Computed values

CHC(CF$_{3}$)O(ads) → CF$_{3}$CO(ads) + CH(ads) on Ir(211) by rev-vdW-DF2 (remark: this method missed its lab check) → activation barrier from the adsorbed reactant 0.89 eV
uncovered (110) face of molybdenum, C atom (in C2H5; bonded to 2 H and C, and to 3 Mo of the surface) of the adsorbed product of the step ZnEt2 → ZnEt* + Et*, at a coverage of 0.89/nm² by r2SCAN+rVV10 (remark: the product may have lower forms) → shortest bond length C-H 1.12 Å, longest bond length C-H 1.13 Å, bond length C-C 1.52 Å, shortest bond length C-Mo (to the surface) 2.26 Å, longest bond length C-Mo (to the surface) 2.47 Å, height above the adsorbate-free surface's top heavy atom 1.8 Å
RuO$_{4}$ on clean Rh(111), not dissociated, surface concentration 1.01E14 cm-2 by r2SCAN+rVV10 (remark: this method missed its lab check; partly dissociated, with a bond stretched by over 18%; at best metastable, as a reacted form is lower in r2SCAN+rVV10) → adsorption energy (negative if bound) -3.56 eV
amorphous In-Ga mixed oxide with a molar In-to-Ga ratio of 2:1, O atom (bonded to 1 In and 3 Ga; 2.89 Å from the defect) at interstitial H (charge -1; as a hydroxyl; nearest metals Ga at 2.4 Å, In at 2.5 Å, Ga at 2.6 Å, In at 2.6 Å and In at 2.7 Å) by r²SCAN (remark: not checked against measurements; a learned potential made the glass; metals trap two of the electrons, and in HSE06 such forms are almost never as stable as charge +1; without the cell's charged background, about 0.2 eV higher per unit of positive charge; with the core hole its sign may differ) → initial-state O 1s binding-energy shift (relative to its element's mean in the defect-free film) 0.12 eV, initial-state O 1s binding-energy shift (relative to the same atom without the defect) 0.25 eV
monoclinic HfO$_{2}$, Ni$_\text{Hf}$ center, charge 0, spin 1, about C1 symmetry, nucleus: O with 3 Hf at 2.04 to 2.18 Å, 4.02 Å from the atom with the most spin by r2SCAN on HSE06 geometries (remark: the ground state is unsure) → quadrupole coupling eQVzz/h of ¹⁷O 1.21 MHz, net spin on the atom (in its Voronoi cell) 0.058 electrons
ZnInGaO$_{4}$ (#160), Pb$_\text{Zn}$ center by r²SCAN → unpaired electrons (charge +2) 0.0, unpaired electrons (charge +1) 1, unpaired electrons (charge 0) 0.0, local moment on the Pb atom (charge +1, in its PAW sphere) 0.18 μB
intact Zn–O bond near the amorphous HfO$_{2}$/amorphous In$_{3}$GaZn$_{2}$O$_{8}$ interface, 0.4 Å into the amorphous HfO2 from interface 2, total charge 0, reaction: Zn-O + H2 → Zn-H + H-O by HSE06 (remark: one path at one site in one model; the bonds that change differ from those named; not checked against measurements) → energy of the initial state relative to the neutral site alone and H2 in the gas 0.91 eV, energy of the transition state relative to the neutral site alone and H2 in the gas 1.82 eV, energy of the final state relative to the neutral site alone and H2 in the gas 0.93 eV
methylated amorphous SiO2 (a model of SiOCH), with 2.8 Si-CH3 and 1.4 OH per nm², carrying the product of O-H* + Ru(PhEt)(Et-chd) → O-Ru(PhEt)(Et-chd·H)*, reaction Ru(PhEt)(Et-chd·H)* + H2 → RuH(PhEt)(Et-chd·H)* + H* (with that H on an atom that held the fragment), 1.45 nm² cell, gas at 10 Pa by transition-state theory on r2SCAN+rVV10 (remark: not checked against measurements; a lower path may exist; one patch of a glass that a learned potential made; the slab may have a lower form) → log10 of the prefactor of the reaction from the adsorbed state in s⁻¹ (250 °C) 9.7, log10 of the rate constant of the reaction from the adsorbed state in s⁻¹ (250 °C) -1.6
amorphous In-Ga mixed oxide with a molar In-to-Ga ratio of 1:2, Ga atom (bonded to 4 O; 3.41 Å from the defect) at interstitial H (charge -1; as a hydroxyl; nearest metals Ga at 2.3 Å, Ga at 2.5 Å, In at 2.7 Å, Ga at 2.9 Å and In at 3.1 Å) by r²SCAN (remark: such values missed their lab check; a learned potential made the glass; metals trap two of the electrons, and in HSE06 such forms are almost never as stable as charge +1) → quadrupole coupling C_Q of ⁷¹Ga 13.6 MHz, field-gradient asymmetry η 0.38
(O$_{2}$)_i in amorphous In–Ga–Zn–O (In:Ga:Zn = 5:1:3), averaged over sites lining the voids by HSE06 (relaxed in HSE06) (remark: a learned potential made the glass; not checked against measurements, and a related check on crystals missed) → transition level below conduction band (0/-1) 0.52 eV, transition level below conduction band (-1/-2) 0.16 eV
cyclic adsorbate cyclo[C(O)CH$_{2}$CHCHCHCHCH$_{2}$CH] on a Cu(111) slab by rev-vdW-DF2 (remark: this method missed its lab check) → formation energy (against H2O(g), CH4(g) and H2(g)) 9.09 eV
SiHCl3 adsorbed on bare Ru(0001), coverage 0.99 per nm², intact by r2SCAN+rVV10 (remark: at best metastable, as a reacted form is lower in r2SCAN+rVV10) → shortest bond from adsorbate Cl to surface Ru 2.68 Å, largest change in Si-Cl bond length on adsorption 0.013 Å, largest change in Si-H bond length on adsorption 0.002 Å